DFT results

* Au4Ca3SrSb4 [Fmm2, No. 42]: PET-OMAD-S (machine-learned potential) (remark: doubtful: the cell and its end members may not have kept one structure) SrAuSb–CaAuSb mixing energy (P-6m2 endmembers as reference) 2.243 meV per atom